crystal; space group; measured; functional; enthalpy of formation [eV atom⁻¹]
As1 Ca2 I1; Fd-3m; -; hybrid DFT (HSE06); -1.54
B2 O3; Cc; B2 O3 (phase not stated): formation enthalpy -1263 kJ/mol (298 K); DFT (r2SCAN); -2.49